Simulation summary

According to DFT-r2SCAN, Mg₂AgGa₂ (space group C2/m, No. 12) has a real dielectric function ε1(633 nm) of -4.8 and an Im(ε) at 633 nm of 26.
At the DFT-r2SCAN level, Y2ZnGa (space group P4/mmm) shows an EFG Vzz (Ga) of -2.79 ×10²¹ V/m², a ηQ(Ga) of 0.00, a Ga NQCC (absolute value) of 11.5 MHz and a highest NQR transition frequency for Ga of 5.77 MHz.
At the DFT-r2SCAN level, Y5Co2 (space group C2/c) shows a shear modulus of elasticity of 19.5 GPa, a Young's modulus of 51.3 GPa, a Poisson's ratio of 0.32, a density of 5.25 g/cm^3, a bulk modulus (K) of 46.9 GPa and a universal elastic anisotropy index of 0.74.
According to DFT-r2SCAN, Ca₂Y (space group P3̄m1, No. 164) has a free-carrier plasma frequency of 2.25 eV, a Fermi-surface rms average of vF of 2.47 ×10⁵ m/s, a ρ0 × λ of 26.3 ×10⁻¹⁶ Ω m², a minimum plasma frequency of 2.22 eV, a Drude plasma energy (maximum over directions) of 2.31 eV and a ρ0λ along the best axis of 21.5 ×10⁻¹⁶ Ω m².
According to r²SCAN+U, Fr₂FeF₆ (space group I4/mmm, No. 139) has an average Fr Bader charge of 0.96 e, an average Fe Bader charge of 2.22 e and an average F Bader charge of -0.69 e.
According to DFT-r2SCAN, Th₃PN₃ (space group R3̄, No. 148) has a N 2p orbital occupancy per atom of 3.8 and a VBM-referenced center of mass of the occupied N 2p partial DOS of -2.15 eV.
According to DFT-r2SCAN, BaPt₂ (space group Fd3̄m, No. 227) has a shortest Pt–Pt bond length of 2.82 Å and a Ba–Pt nearest-neighbor distance of 3.31 Å.
According to r²SCAN+rVV10, La₃Se₄ (space group I4̄3d, No. 220) has a C11 of 110 GPa, a C12 of 53.5 GPa and a C44 of 27.1 GPa.